DFT results

formula & space group & system & theory & d$_{min}$(B–X) in bulk, X = any neighboring atom, charge state 0 [angstrom] & net charge on the boron atom from Löwdin population analysis, for the bulk defect with total charge 0 [e] & V$_{rel}$ in bulk (charge state 0) [Å³] \\
\hline
GaAs & F-43m & substitutional B on the Ga site at the Ga-core 30° Shockley partial, Burgers vector 1/6⟨112⟩, line along ⟨110⟩, glide plane (111), core structure: glide set, with its core atoms paired along the line, one defect per 16.0 Å of line & DFT (r2SCAN) & 2.17 & -0.37 & -21.4 \\